Computed values

r2SCAN gives Cu self-diffusion along the Σ11 (332)[1-10] symmetric tilt grain boundary in fcc Cu (remark: this method missed its lab check) an Em^vac along [1-10] for Cu of 0.52 eV, an Em^vac along [11-3] for Cu of 0.83 eV, a Cu self-interstitial Em ∥ [1-10] of 0.40 eV and a Cu self-interstitial Em ∥ [11-3] of 1.24 eV.